Calculated properties

PbSnS3 (space group Pnma), Al substituting for Sn, 1 in 8 by DFT-HSE06 (remark: doubtful: it includes the strain energy of another functional's geometry) => substitutional energy -0.55 eV
YCr2O6 (space group P-31m), Mn-on-Cr substitution, 1 of 6 replaced by DFT-PBEsol => substitutional energy 0.61 eV
LiScTi2O6 (space group R3), Bi-on-Ti substitution (6-fold site), 1 of 8 replaced by r2SCAN+D3(BJ) => substitutional energy 7.91 eV
Ba3In2O6 (space group I4/mmm), Zr-on-In substitution, 1 of 6 replaced by MACE-MPA-0+D3(BJ) (machine-learned potential) => substitutional energy -5.29 eV
Fe2Pt2PdNi3 (space group P4mm), Zn-on-Ni substitution (next to 4 Fe, 6 Ni and 2 Pd), 1 of 12 replaced by DFT-r2SCAN => substitutional energy -0.11 eV
La10Ge3As3 (space group P-62m), Si-on-Ge substitution, 1 of 6 replaced by MACE-MPA-0 (machine-learned potential) => substitutional energy 0.37 eV
Ti2NiB2 (space group P4/mbm), Cu-on-Ni substitution, 1 of 8 replaced by mBEEF (remark: doubtful: it includes the strain energy of another functional's geometry) => substitutional energy 0.93 eV
MoSi5C6 (space group P3m1), Ga-on-Si substitution (site 4 of 5), 1 of 20 replaced by DFT-PBEsol => substitutional energy 2.01 eV
AgHg2AlTe4 (space group I-42m), Pt-on-Ag substitution, 1 of 4 replaced by LAK (remark: doubtful: it includes the strain energy of another functional's geometry) => substitutional energy 0.81 eV
Fe4Pt4Ni5 (space group P-1), Co-on-Ni substitution (next to 4 Fe and 8 Ni), 1 of 10 replaced by WC (remark: doubtful: it includes the strain energy of another functional's geometry) => substitutional energy 0.07 eV
chalcopyrite magnesium germanium phosphide, Rh-on-Mg substitution, 1 of 8 replaced by DFT-r2SCAN => substitutional energy 1.37 eV
Ta5Mo3 (space group I4mm), V substituting for Ta (site 1 of 4), 1 in 20 by DFT-HSE06 (remark: doubtful: it includes the strain energy of another functional's geometry) => substitutional energy 0.37 eV
ordered Hf0.25Zr0.75Bi (space group Pmmn), Ta-on-Hf substitution, 1 of 4 replaced by DFT-PBEsol => substitutional energy 1.19 eV
Cd2AlBiO6 (space group R3), Zn-on-Cd substitution (site 2 of 2), 1 of 8 replaced by DFT-PBEsol => substitutional energy -0.21 eV
In3Ga2As2Sb3 (space group R3m), Te-on-As substitution (next to 4 In), 1 of 8 replaced by DFT-r2SCAN (remark: doubtful) => substitutional energy 0.36 eV
La2Zn6Ge3 (space group P-62m), Ga-on-Zn substitution (7-fold site), 1 of 18 replaced by DFT-HSE06 => substitutional energy 0.47 eV
orthorhombic silicon diselenide, Cu-on-Si substitution, 1 of 12 replaced by rVV10 => substitutional energy 2.45 eV
Cu2ZnSiS2Te2 (space group C2), Sb-on-Te substitution, 1 of 8 replaced by r2SCAN+D4 => substitutional energy 1.05 eV
Hf3Zr2SSe9 (space group P3m1), Bi-on-Se substitution (site 1 of 9), 1 of 36 replaced by rVV10 => substitutional energy 2.48 eV
Ga3Al3P4As2 (space group P-4m2), Sn-on-Ga substitution (next to 4 As), 1 of 12 replaced by DFT (LDA) (remark: doubtful: it includes the strain energy of another functional's geometry) => substitutional energy 1.51 eV
Y3Zn9Al2 (space group C2/m), Ge-on-Al substitution, 1 of 4 replaced by DFT-PBEsol => substitutional energy 0.00 eV
Ca5Al4 (space group C2/m), Cd-on-Al substitution (next to 1 Al), 1 of 16 replaced by DFT-PBEsol => substitutional energy -0.18 eV
Sn2PtS2Se4 (space group P3m1), P-on-S substitution (next to 3 Pt), 1 of 8 replaced by rVV10 => substitutional energy 0.59 eV
TaMo3S7Se (space group P3m1), Cl-on-Se substitution, 1 of 4 replaced by HSE06+D3(BJ) (remark: doubtful: the cell isn't fully relaxed) => substitutional energy 0.71 eV
Y2PtZn3 (space group Pmm2), Cd substituting for Zn (next to 2 Pt and 1 Zn), 1 in 24 by DFT-HSE06 (remark: doubtful: it includes the strain energy of another functional's geometry) => substitutional energy 0.51 eV
LaIrO4 (space group P21/c), Rh substituting for Ir, 1 in 4 by DFT-HSE06 (remark: doubtful: it includes the strain energy of another functional's geometry) => substitutional energy -1.74 eV
BaO (barium oxide) (space group P42/mnm), Sr-on-Ba substitution, 1 of 16 replaced by DFT-r2SCAN => substitutional energy -0.20 eV
Cs4Re6Se13 (space group C2/c), Mo-on-Re substitution (site 2 of 3), 1 of 12 replaced by DFT-PBEsol => substitutional energy -0.26 eV
NbNi7 (space group P-6m2), Al-on-Ni substitution (site 3 of 3), 1 of 21 replaced by DFT-PBEsol => substitutional energy -0.95 eV
paramontroseite vanadium dioxide (space group Pnma), H-on-O substitution (site 1 of 2), 1 of 16 replaced by DFT-r2SCAN => substitutional energy 3.69 eV
V2Se (space group P4/nmm), Br-on-Se substitution, 1 of 8 replaced by TM (remark: doubtful: it includes the strain energy of another functional's geometry) => substitutional energy 0.93 eV
Ba3SiO5 (tribarium silicate) (space group I4/mcm), Lu-on-Ba substitution (8-fold site), 1 of 12 replaced by DFT (LDA) (remark: doubtful: it includes the strain energy of another functional's geometry) => substitutional energy 1.48 eV